Computed values

With r2SCAN+U, we obtain for Mn3Fe9O16 (Cm) a calculated least direct gap of 1.09 eV.
With r2SCAN+rVV10, we obtain for MgCd2As2 (#164) a calculated least direct gap of 0.46 eV and a calculated band gap with spin-orbit coupling of 0.36 eV.
Calculations on Cs3OsO4 (#139) with DFT-HSE06 yield a calculated least direct gap of 1.61 eV.
With DFT-r2SCAN, we obtain for NaSc(CO3)2 (#148) a calculated least direct gap of 4.78 eV.
With r2SCAN+U, we obtain for corundum-type gallium(III) oxide a calculated least direct gap of 3.81 eV. As measured, it has a smallest direct gap of 5.32 eV (corundum).
With DFT-HSE06, we obtain for wurtzite gallium(III) nitride a calculated least direct gap of 3.25 eV and a calculated band gap with spin-orbit coupling of 3.24 eV. Experimentally, GaN (P63mc) has a band gap of 3.39 eV (2H, direct) and a band gap of 3.42 eV (wurtzite, 300 K).
Calculations on Bi2SiSe5 (#2) with r2SCAN+rVV10 yield a calculated least direct gap of 1.18 eV.
Calculations on gallium antimonate (GaSbO4) (#30) (non-spin-polarized) with DFT-r2SCAN yield a calculated least direct gap of 2.13 eV.